Computed values

- ordered ScP0.8As0.2 (space group Immm): SevenNet-l3i5 (machine-learned potential) elastic Debye temperature 382.2 K
- Al2Ni3Ti2Zn (space group P-4m2): r²SCAN resistivity at 300 K 53.2 μΩ cm
- ordered Cd0.25Hg0.25Zn0.5S (space group P3m1): PET-OMAD-S+D3(BJ) (machine-learned potential) shear modulus (Hill average) 21.17 GPa, Young's modulus (Hill average) 57.71 GPa, elastic constant C11 93.56 GPa, elastic constant C12 54.39 GPa, elastic constant C13 52.58 GPa, elastic constant C33 132.9 GPa
- cubic BaFeO3 (space group Pm-3m), at 1.5 GPa: r²SCAN+SOC calculated band gap 0.00 eV